Simulation summary

[ωB97M-V/SMD//B3LYP-D4 with no outer waters] aqueous [SiF2(OH)2], tetrahedral, singlet: Si–F Wiberg BO = 0.64, Si-OH bond order (Wiberg) = 0.80